* reaction Ru(tmm)(CO)3* → Ru(CH2C(CH)CH2)(CO)3* + H* on Al/Ru-terminated RuAl(110), tmm: trimethylenemethane: r²SCAN+rVV10//rev-vdW-DF2 (remark: this method puts whole depositions too far uphill; a pose with a barely broken bond is lower; a ligand is bound by another atom than usual; the slab's lower magnetic state isn't used) reaction energy (each species adsorbed separately) -1.90 eV